Calculated properties

interstitial H near the interface of Al2O3 on In-terminated InAs(001) (2.1 Å into the InAs from interface 2, the lower cation-terminated (001) face of InAs against Al2O3, bonded to 1 As at charge +1, bonded to 1 In at charge -1) was studied in HSE06 (remark: one site in one model; one charge is only metastable; includes a wider rearrangement of the stack; not converged with the cell's size; a charge may be bound only by the small cell; this method missed its lab check; includes rebonding), where its optical (vertical) defect level for charge 0 → +1, referenced to the valence band edge of InAs equals 0.43 eV, its relaxation energy after the vertical transition from charge 0 to +1 equals 0.61 eV and its mass-weighted atomic displacement on charge capture or emission, ΔQ (+1/0) equals 7.4 amu^½ Å.